Computed values

1. RuO2 (C2/m), (100) surface, 13.8 Å film: vdW-DF-cx DOS within ~0.2 eV of E_F 0.596 states/eV per atom
2. (11-20) rhombohedral AgSbSn2 surface (R-3m, rhombohedral), 8.4 Å thick layer: DFT-PBEsol (remark: doubtful) DOS within ~0.2 eV of E_F 0.492 states/eV per atom
3. ordered GaP0.5Sb0.5, (010)-oriented film, ~7 Å slab cut parallel to {11-20} of the hexagonal parent structure, with B occupying the outermost Ga sites: DFT-PBEsol DOS within ~0.2 eV of E_F 0.336 states/eV per atom
4. VMo3, (010) film, about 9 Å thick ({110} on the underlying cubic axes), with Ta for the outermost V: vdW-DF3-opt2 DOS within ~0.2 eV of E_F 0.730 states/eV per atom
5. (1 1 0) tetragonal Ba5GaZn4 surface (P4/mmm, tetragonal), 5.6 Å thick layer: DFT-r2SCAN (remark: doubtful) DOS within ~0.2 eV of E_F 0.899 states/eV per atom
6. (11-20) rhombohedral N2ScZr surface (R-3m, rhombohedral), 8.0 Å thick layer: WC (remark: doubtful) DOS within ~0.2 eV of E_F 0.278 states/eV per atom
7. monoclinic Br6CuPd (C2/m, monoclinic), two-dimensional crystal, layer number N = 1: DFT (LDA) DOS within ~0.2 eV of E_F 0.920 states/eV per atom, maximum local spin moment 0.000 μB
8. (1 1 0) orthorhombic FeNZr3 surface (Cmcm, orthorhombic), 6.2 Å thick layer: r2SCAN+rVV10 DOS within ~0.2 eV of E_F 0.820 states/eV per atom
9. monoclinic Pt6Rh2Ru (C2/m, monoclinic): optPBE-vdW DOS within ~0.2 eV of E_F 1.627 states/eV per atom
10. (0 1 0) orthorhombic In2Te surface (Cmcm, orthorhombic), 19.4 Å thick layer: DFT-r2SCAN DOS within ~0.2 eV of E_F 0.325 states/eV per atom
11. (1 0 0) tetragonal La2PSb2Sc2 surface (I4/mmm, tetragonal), 12.0 Å thick layer: DFT-PBEsol DOS within ~0.2 eV of E_F 1.057 states/eV per atom
12. (1 1 0) tetragonal Mo4Rh5Zn surface (P4/mmm, tetragonal), 5.8 Å thick layer: WC DOS within ~0.2 eV of E_F 1.078 states/eV per atom